Calculated properties

| Compound | System | Functional | Remark | Smallest-magnitude principal value of the ⁷⁵As hyperfine tensor [MHz] | ⁷⁵As principal hyperfine coupling constant of intermediate magnitude [MHz] | Arsenic-75 hyperfine tensor eigenvalue with the largest absolute value [MHz] |
|---|---|---|---|---|---|---|
| gallium arsenide (GaAs) | defect pair of Si substituting for Ga and a Ga vacancy, charge 0, spin 1, about C1 symmetry, nucleus: As with 3 Ga at 2.43 to 2.46 Å, 3.66 Å from the atom with the most spin | DFT-HSE06 | the ground state is unsure; rough, as it's sensitive to the k-mesh; the isotropic part lacks core polarization; in a test radical the isotropic part was over 25% off the all-electron value | 134 | 136 | 177 |